- KNaLiI3 (space group P2_1/m): r²SCAN+rVV10 nearest-neighbour Li–I distance 2.68 angstrom, nearest-neighbour Na–I distance 3.13 angstrom, nearest-neighbour K–I distance 3.45 angstrom
- C18H18O4S2 (space group C2): r²SCAN+rVV10 nearest-neighbour C–H distance 1.08 angstrom, nearest-neighbour C–O distance 1.22 angstrom, smallest carbon–carbon separation d_min 1.38 angstrom, nearest-neighbour C–S distance 1.76 angstrom